crystal  space group  case  functional  EA [eV]
Pb2CdSeTe2  C2/m  (100) surface, 13.0 Å film  TM  3.6